DFT results

Within GAM, the point defect Ca<sub>Mg</sub> in BaMgGa (P4/nmm) (1 of 8 replaced) is found to have a near-Fermi-level density of states (DOS, window half-width ≈ 0.4 eV) of 0.850 states/eV per atom.

The (100) surface of Ti2Nb5Mo (I4/mmm) (4.6 Å film) was studied in DFT-PBEsol, where its γ<sub>surf</sub> equals 2.25 J m⁻².

Within DFT-r2SCAN, the point defect Pt<sub>Ti</sub> in Tl<sub>2</sub>InTiCl<sub>6</sub> (R-3) (1 of 4 replaced) is found to have a cell parameter a of 7.703 Å, a c of 17.08 Å, a mean dopant-site bond length (CN = 6) of 2.462 Å and a volume change per atom of -0.520 %.

Within DFT-r2SCAN, the point defect In<sub>Ga</sub> in MgHfRhGa (F-43m) (1 of 8 replaced) is found to have a substitution energy E<sub>sub</sub> of 0.64 eV.

Bi2Te3-type In2Te3 (R-3m) was studied in HISS, where its near-Fermi-level density of states (DOS, window half-width ≈ 0.4 eV) equals 0.203 states/eV per atom.

The point defect V<sub>Al</sub><sup>×</sup> (next to 3 Cu and 3 Pt) in Pt<sub>2</sub>NiCuAl<sub>6</sub> (P3m1) (30-atom supercell, elemental reference states) was studied in PET-MAD-S 1.6 (machine-learned potential), where its ΔE<sub>f</sub> equals 1.84 eV.

Within HSE12, Rb<sub>3</sub>KC<sub>4</sub>O<sub>4</sub> (Amm2) is found to have a calculated electronic band gap of 3.76 eV.

Within DFT (LDA), an ultrathin sheet of CBiO<sub>3</sub> (R-3m) (2-layer-thick film) is found to have a cleavage energy of 0.34 J m⁻².